DFT results

[DD-PBE0] fluorine substituting for oxygen in amorphous InGaZnO4 with a low density of 5.24 g/cm³, O site originally coordinated by two Ga at 1.81 and 1.86 Å and one Zn at 2.00 Å (remark: a learned potential made the glass; not checked against measurements; one site in one model): O-vacancy filling reaction energy vs. ½F2 (q_empty = 0, q_filled = +1, E_F at CBM, favorable below zero) = -4.01 eV, O-vacancy filling reaction energy vs. ½F2 (q_empty = +2, q_filled = +1, E_F at CBM, favorable below zero) = -6.20 eV